Computed values

r²SCAN predicts that the (010) facet of ZnAlAsSe [Pmn2₁] has an ionization potential of 5.45 eV.
r²SCAN predicts that Sr₄Rh [Cmce] has a net moment of 0.00 μB per atom.
r²SCANh gives Ag₈MgAl₇O₁₆ [P-3m1] an energy of formation of -2.09 eV per atom.
r²SCAN gives Pd₅Ge₂ [C2/c] a mean energy of a set of vacancies of 0.88 eV.
r²SCAN+U gives Sr₁₆Co₇GeTe₈O₄₈ [P-1] a shear modulus of 59 GPa and a Young's modulus of 154 GPa.
r²SCAN gives the (331) facet of CsWN₂ [Fd-3m] a work function of 1.90 eV.
r²SCAN gives Ba₂W₂N₅ [C2/m] a volume of 16.9 Å³ per atom.
r²SCAN gives the (013) facet of La₃Mg₂Ag₃In [Amm2] a surface energy of 0.91 J/m².